Computed values

Task: estimate the HSE06-D3(BJ)//r2SCAN+rVV10 result for the ligand transfer F* + Al(CH3)3 → CH3* + AlF(CH3)2, which hands CH3 to a top Mg atom (originally bonded to 5 F) on (110) MgF$_{2}$ surface (1.58 nm² cell) (remark: not checked against measurements).
Answer: reactant adsorption energy before reaction (negative means binding) -1.41 eV and energy of reaction between the separated reactants and the separated products 1.37 eV

Task: estimate the r2SCAN+rVV10 on r2SCAN geometries result for a single Li interstitial in amorphous SiOₓ, x = 1.5 (charge +1, mean over cells) (remark: not checked against measurements; the glass is a bond-switching model).
Answer: barrier for 10 Å migration out of its deepest site 0.59 eV

Task: estimate the RPBE result for substitutional Ta at the Al site of the Σ5 (310)[001] symmetric tilt grain boundary in CsCl-type NiAl (one solute atom per 0.78 nm²) (remark: not checked against measurements).
Answer: change in Griffith work of interfacial separation per solute atom (Rice-Wang, negative if embrittling), solute at the energetically preferred site on either fracture surface 0.14 eV

Task: estimate the scalar-relativistic r2SCAN result for the H + Sb system (two neutral atoms in free space) (lowest electronic state found, positive if the Sb end is positive).
Answer: μ(R = 0.6 Å) -0.78 D, μ(R = 0.7 Å) -1.07 D, μ(R = 0.8 Å) -1.23 D, μ(R = 0.9 Å) -1.24 D, μ(R = 1 Å) -1.15 D and μ(R = 1.1 Å) -1.01 D